Calculated properties

Formula  Space group  Functional  Incompressibility [GPa]
Ta<sub>48</sub>Ge<sub>15</sub>Sb  No. 1  DFT-PBEsol  213
Nb<sub>2</sub>PSe<sub>2</sub>  No. 194  DFT-r2SCAN  50
Cs<sub>3</sub>BAs<sub>2</sub>  No. 15  r2SCAN+rVV10  16
SnCdSe<sub>2</sub>  No. 166  DFT-r2SCAN  61